First-principles data

Within PBEsol on r2SCAN geometries, an isolated Al atom dissolved in a-SiO₂ (OH:Si = 1:6) (charge state q = +3, electron chemical potential at midgap, average over the cells' most stable sites) (remark: not checked against measurements; the glass is a bond-switching model; the glass settled further in some cells) is found to have an E_sol (ref. bulk Al) of 3.12 eV and a solution energy relative to a free Al atom of -0.69 eV.

Within PBEsol on r2SCAN geometries, cobalt on a lattice site (Co(Ta)) in elemental tantalum (P4₂/mnm) (most favorable crystallographically distinct site) (remark: not checked against measurements) is found to have a dissolution energy of Co, referenced to bulk Co of -0.40 eV.

N at a vacancy trap on the Al sublattice of Ru₂Al₃ (I4/mmm) (energetically preferred Al site, 1 Al and 4 Ru around N, vacancy creation energy counted, N supplied by N₂ gas, removed Al transferred to its elemental reservoir) was studied in RPBE on rescaled r2SCAN geometries (remark: not checked against measurements), where its solution energy E_sol excluding zero-point energy equals 3.10 eV and its E_sol incl. r2SCAN ZPE equals 3.12 eV.

an extra Co atom in organosilicate glass (SiCOH) with two methyl groups to three Si (charge 0, mean over cells' lowest sites) was studied in r2SCAN meta-GGA (remark: not checked against measurements; the glass is a bond-switching model), where its E_sol (ref. bulk Co) equals 3.39 eV and its solution energy relative to a free Co atom equals -1.23 eV.

Within PBEsol on rescaled r2SCAN geometries, the chlorine interstitial (Clᵢ) in Mo₃Al (Pm-3n) (most favorable position, Cl surrounded by 3 Mo and 2 Al atoms, supplied by HCl decomposition with H₂ evolution) (remark: not checked against measurements) is found to have a solution energy E_sol excluding zero-point energy of 6.93 eV and an E_sol incl. r2SCAN ZPE of 6.95 eV.

Within r2SCAN on r2SCAN+rVV10 geometries, one triplet O2 molecule in a-SiOCN containing 11 at.% H (Si₄₀O₄₀N₁₈C₁₀H₁₄ cell) (most favorable site in one cell, center to nearest glass atom 2.8 Å before insertion, shortest contact after insertion 2.66 Å for O–H) (remark: not checked against measurements; the glass is a bond-switching model; the search can miss sites where the gas takes an electron or reacts) is found to have an insertion energy (from the gas phase, negative when bound) of -0.09 eV.

Within RPBE on r2SCAN geometries, a substitutional ruthenium impurity at the titanium site (Ru(Ti)) in pentatitanium trisilicide (P6₃/mcm) (most favorable crystallographically distinct site) (remark: not checked against measurements) is found to have an E_sol(Ru), μ_Ru = E_bulk(Ru), μ_Ti = E_bulk(Ti) of -0.02 eV.

Within rev-vdW-DF2 on r2SCAN+rVV10 geometries, one Kr atom in sp²-bonded a-BN (most favorable site in one cell, center to nearest glass atom 3.07 Å before insertion, shortest contact after insertion 3.14 Å for Kr–B) (remark: not checked against measurements; the glass is a bond-switching model) is found to have an insertion energy (from the gas phase, negative when bound) of -0.26 eV.

One Cl2 molecule in amorphous phase of SiO₂ (most favorable site in one cell, center to nearest glass atom 3.34 Å before insertion, shortest contact after insertion 2.79 Å for Cl–O) was studied in rev-vdW-DF2 on r2SCAN+rVV10 geometries (remark: not checked against measurements; a learned potential made the glass), where its insertion energy (from the gas phase, negative when bound) equals -0.57 eV.

Within PBEsol on r2SCAN geometries, interstitial Li in a-Si:H with 10 at.% H (charge state q = +1, electron chemical potential at midgap, average over the cells' most stable sites) (remark: not checked against measurements; a learned potential made the glass; the glass settled further in some cells) is found to have an E_sol (ref. bulk Li) of -0.76 eV and a solution energy relative to a free Li atom of -2.44 eV.

Within r2SCAN+rVV10, one N2 molecule in Si₄₂C₁₀O₆₄ model of amorphous silicon oxycarbide containing 9 at.% carbon and no hydrogen (most favorable site in one cell, center to nearest glass atom 3.27 Å before insertion, shortest contact after insertion 3.07 Å for N–O) (remark: not checked against measurements; the glass is a bond-switching model; for the intact gas, which may also react with the glass) is found to have an insertion energy (from the gas phase, negative when bound) of -0.28 eV and a zero-point energy correction to the solution energy of 0.02 eV.

Within PBEsol on r2SCAN geometries, a single interstitial Cu atom in a-Na₂Si₂O₅ (charge state q = -1, electron chemical potential at midgap, average over the cells' most stable sites) (remark: not checked against measurements; a learned potential made the glass) is found to have an E_sol (ref. bulk Cu) of 3.53 eV and a solution energy relative to a free Cu atom of -0.54 eV.

Within DD-PBE0 on r2SCAN geometries, a single interstitial Ru atom in a-MgSiO₃ (charge state q = +2, electron chemical potential at midgap, average over the cells' most stable sites) (remark: not checked against measurements; a learned potential made the glass; the glass settled further in some cells) is found to have a solution energy relative to a free Ru atom of -2.47 eV.

Within RPBE on rescaled r2SCAN geometries, F at a vacancy trap on the N sublattice of tantalum heminitride (P-31m) (energetically preferred N site, F adjacent to 4 Ta and 2 N, includes forming the vacancy, F₂ gas as the fluorine source, removed atom going to pure nitrogen) (remark: not checked against measurements) is found to have a solution energy E_sol excluding zero-point energy of 2.07 eV and an E_sol incl. r2SCAN ZPE of 2.13 eV.

Within RPBE on r2SCAN geometries, Cu on Mo's site in Mo (Im-3m) (remark: not checked against measurements) is found to have a dissolution energy of Cu, referenced to bulk Cu of 1.05 eV.

Within r2SCAN meta-GGA, interstitial F in Rh (Fm-3m) (most stable site, F next to 4 Rh, F taken from HF with release of H2) (remark: not checked against measurements) is found to have a solution energy E_sol excluding zero-point energy of 5.18 eV and a solution energy E_sol including zero-point energy of 5.15 eV.

Within optB86b-vdW on r2SCAN geometries, Si on N's site in NbN (P-6m2) (remark: not checked against measurements) is found to have a solution energy of Si relative to bulk Si and N₂ of 5.71 eV.

Within DD-PBE0 on r2SCAN geometries, a single interstitial Ru atom in a-AlN (charge state q = +3, electron chemical potential at midgap, average over the cells' most stable sites) (remark: not checked against measurements; a learned potential made the glass; charge or spin leaves the guest in some cells) is found to have a solution energy relative to a free Ru atom of -0.90 eV.

Within r2SCAN meta-GGA, C at a vacancy trap on the Co sublattice of cobalt monoaluminide (Pm-3m) (C with 1 Co and 4 Al neighbors, incl. vacancy formation, μ_C from diamond, μ_Co from pure Co) (remark: not checked against measurements; run without spin, though r2SCAN would give the crystal moments) is found to have a solution energy E_sol excluding zero-point energy of 4.40 eV.

Within RPBE on rescaled r2SCAN geometries, the fluorine interstitial (Fᵢ) in trimolybdenum silicide (Pm-3n) (preferred site, F chemical potential from F₂(g)) (remark: not checked against measurements) is found to have a solution energy E_sol excluding zero-point energy of 2.39 eV and an E_sol incl. r2SCAN ZPE of 2.44 eV.

Within r2SCAN+rVV10 on rescaled r2SCAN geometries, the carbon interstitial (Cᵢ) in cobalt monosilicide (P2₁3) (most stable site, C taken from diamond) (remark: not checked against measurements) is found to have a solution energy E_sol excluding zero-point energy of 4.46 eV.

Within PBEsol on r2SCAN geometries, a substitutional tantalum impurity at the zirconium site (Ta(Zr)) in zirconium(III) nitride (Fm-3m) (chemical potentials bounded by the elemental phases or spontaneous vacancy formation, competing compounds not considered) (remark: not checked against measurements) is found to have a solution energy of Ta under Zr-rich conditions, relative to bulk Ta of 1.22 eV and a solution energy of Ta under N-rich conditions, relative to bulk Ta of -1.75 eV.

Within RPBE on rescaled r2SCAN geometries, vacancy-trapped sulfur in copper (Fm-3m) (sulfur uptake from gaseous S₂ at a site bordered by 12 Cu, counting the cost of creating the vacancy) (remark: not checked against measurements) is found to have a solution energy E_sol excluding zero-point energy of 0.36 eV and an E_sol incl. r2SCAN ZPE of 0.36 eV.

Within r2SCAN+rVV10 on r2SCAN geometries, an extra Mo atom in organosilicate glass (SiCOH) with one methyl group to each Si (charge +2, Fermi level at mid-gap, mean over cells' lowest sites) (remark: not checked against measurements; the glass is a bond-switching model) is found to have an E_sol (ref. bulk Mo) of 5.88 eV and a solution energy relative to a free Mo atom of -0.11 eV.

a single interstitial Ru atom in a-Ta₂O₅ (q = 0, ensemble mean over amorphous models, lowest-energy site in each) was studied in PBEsol on r2SCAN geometries (remark: not checked against measurements; a learned potential made the glass), where its E_sol (ref. bulk Ru) equals 2.46 eV and its solution energy relative to a free Ru atom equals -5.30 eV.

Within r2SCAN meta-GGA, the hydrogen interstitial (Hᵢ) in hafnium(IV) carbide (Fm-3m) (most stable position, H coordination: 1 C, H source: H₂(g)) (remark: not checked against measurements) is found to have a solution energy E_sol excluding zero-point energy of 0.80 eV and a solution energy E_sol including zero-point energy of 0.98 eV.

an extra Ga atom in amorphous Si4O5N2 (charge +2, Fermi level at mid-gap, mean over cells' lowest sites) was studied in HSE06 on r2SCAN geometries (remark: not checked against measurements; a learned potential made the glass; charge or spin leaves the guest in some cells), where its solution energy relative to a free Ga atom equals 0.14 eV.

One Ne atom in hydrogenated amorphous carbon with 36 atomic percent hydrogen (simulated as C₉₆H₅₄) (most favorable site in one cell, center to nearest glass atom 2.42 Å before insertion, shortest contact after insertion 2.48 Å for Ne–H) was studied in rev-vdW-DF2 on r2SCAN+rVV10 geometries (remark: not checked against measurements; the glass is a bond-switching model), where its insertion energy (from the gas phase, negative when bound) equals -0.06 eV.

Within r2SCAN meta-GGA, a single interstitial Mo atom in a-In₂O₃ (charge state q = +6, electron chemical potential at midgap, average over the cells' most stable sites) (remark: not checked against measurements; a learned potential made the glass) is found to have an E_sol (ref. bulk Mo) of -6.80 eV and a solution energy relative to a free Mo atom of -12.42 eV.

Within r2SCAN+rVV10, one N2 molecule in amorphous SiO₂ containing one OH for every six silicon atoms (simulated as Si₃₆O₇₅H₆) (most favorable site in one cell, center to nearest glass atom 3.01 Å before insertion, shortest contact after insertion 3.02 Å for N–O) (remark: not checked against measurements; the glass is a bond-switching model) is found to have an insertion energy (from the gas phase, negative when bound) of -0.27 eV and a zero-point energy correction to the solution energy of 0.03 eV.

The germanium interstitial (Geᵢ) in nickel monosilicide (Pnma) was studied in optB86b-vdW on r2SCAN geometries (remark: not checked against measurements; it pushes an atom of Si off its site), where its dissolution energy of Ge, referenced to bulk Ge equals 3.30 eV.

Within r2SCAN+rVV10, one H2 molecule in amorphous phase of Si₄O₅N₂ (most favorable site in one cell, center to nearest glass atom 3.17 Å before insertion, shortest contact after insertion 2.89 Å for H–O) (remark: not checked against measurements; a learned potential made the glass) is found to have an insertion energy (from the gas phase, negative when bound) of -0.15 eV and a zero-point energy correction to the solution energy of 0.05 eV.